Task: estimate the HSE06 result for Ca$_8$Co (Fm$\bar{3}$m) (remark: doubtful: it includes the strain energy of another functional's geometry).
Answer: formation energy from the elements 0.2 eV per atom

Q: What does PBEsol give for Mn12Si5 (R32)?
A: The volume per atom is 11 A^3/atom.